formula, symmetry, case, method, C-site substitutional solution enthalpy of S [eV], solution energy of S on the C site at saturation [eV], volume change per S atom substituting for C [Å^3]
hexagonal V4GaC3, P6_3/mmc, dilute S impurity, DFT (r2SCAN), 1.15, 2.69, 10.5
monoclinic Zr5NbC6, C2/m, dilute S impurity, DFT (r2SCAN), -1.50, 1.38, 9.8
orthorhombic HfTa2C2, Immm, dilute S impurity, DFT (r2SCAN), -0.27, 2.98, 8.2
V8C7, P4332, dilute S solute, DFT (r2SCAN), 1.34, 2.77, 9.6
rhombohedral TiMoC2, R-3m, dilute S impurity, DFT (r2SCAN), -0.36, 1.56, 11.7
tetragonal TiTaC2, P4/mmm, dilute S impurity, DFT (r2SCAN), -0.55, 1.70, 9.5
orthorhombic Ti3MoC3, Cmcm, dilute S impurity, DFT (r2SCAN), -0.79, 1.93, 10.3